Computed values

Compound; Symmetry; System; Functional; Remark; Highest optical phonon frequency at Γ [cm⁻¹]
Ti4Pt4Pb3Si; Amm2, no. 38; -; PET-OMAD-S (machine-learned potential); without LO-TO splitting; 326
LuCo2Ge2; I4/mmm; -1.5% uniaxial strain along [001]; HSE06; without LO-TO splitting; 327
dimercury difluoride; I4/mmm, no. 139; -; vdW-DF3-opt2; without LO-TO splitting; 335
TiNbCN; P4/mmm; on the lattice of ZrNbCN; BEEF-vdW; without LO-TO splitting; 470